* RhSn (Pnma), +2.4% (100) biaxial strain: DFT (r2SCAN) lattice parameter a 5.707 angstrom, lattice constant b 3.999 angstrom, c-axis length 6.765 angstrom, theoretical density 9.534 g cm⁻³, average distance from each atom to its closest neighbor 2.681 angstrom, distance from rhodium to the closest atom in its first coordination shell 2.681 angstrom
* Ag3Pd3Sn2 (R3m), +6.75% shear deformation between [0001] and [1-100]: MACE-MPA-0 (machine-learned potential) strain-induced change in total energy 4.308 meV atom⁻¹, shear stress 1.160 GPa
* Sc2Hg3Sb4 (P-43m), +3.6% [110] uniaxial strain: DFT (PBEsol) theoretical electronic band gap 0.28 eV
* MgZr3O (Cmcm): hybrid DFT (HSE06) atomic volume 18.3 Å^3/atom
* YOI (R-3m): SevenNet-l3i5+D3(BJ) (machine-learned potential) atomic volume 23.1 Å^3/atom
* MgV2O5 (Cmcm): GW (G0W0 from r2SCAN) theoretical electronic band gap 3.15 eV
* TaNbPd6 (P-6m2), +2% biaxial strain in the (11-20) plane: DFT (PBEsol) atomic volume 15.4 Å^3/atom
* Ti2V3N5 (P-6m2): DFT (PBEsol) atomic volume 8.8 Å^3/atom
* TaNb2MoS8 (Pmm2), +1% [100] uniaxial strain: HSE06+D3(BJ) theoretical electronic band gap 0.00 eV
* Sc2Se3 (Fddd), -1% (001) biaxial strain: DFT (PBEsol) atomic volume 22.8 Å^3/atom
* ScBiTe3 (P-1): hybrid DFT (HSE06) theoretical electronic band gap 1.51 eV
* Ba3CoV2O9 (P-3m1): v2-sregTM electronic DOS in a window of about ±0.4 eV centered on the Fermi energy 0.220 states/eV per atom, DOS spin polarization near E_F -96.41 %, maximum spin magnetic moment on a single atom 2.614 Bohr magnetons
* S (Pnnm), at 4.5 GPa: r2SCAN+D3(BJ) d_max from S to its first coordination shell 2.043 angstrom, relative volume change -18.53 %
* Sr3Mg2Ag2Bi4 (P-3m1), +1.2% (0001) biaxial strain: hybrid DFT (HSE06) theoretical electronic band gap 0.00 eV
* ZrAlFe2Ir2Ga2 (P-4m2): MACE-MPA-0 (machine-learned potential) ΔE_f -0.45 eV atom⁻¹
* Ca2NiN2 (C2/m), +1% uniaxial strain along [010]: DFT (r2SCAN) electronic DOS in a window of about ±0.2 eV centered on the Fermi energy 0.243 states/eV per atom